Task: estimate the ωB97X-D3(BJ) result for the transition state of the gas-phase protolysis TaH3Cp2 + CH3CH2OH → TaH3(CH3CH2O)Cp + CpH (singlet path).
Answer: length of the Ta-C bond being cleaved 2.71 angstrom, MBO of the breaking Ta–C bond 0.56, length of the H-O bond being cleaved 1.30 angstrom, MBO of the breaking H–O bond 0.33, bond-forming Ta···O distance 2.01 angstrom and MBO of the forming Ta–O bond 0.73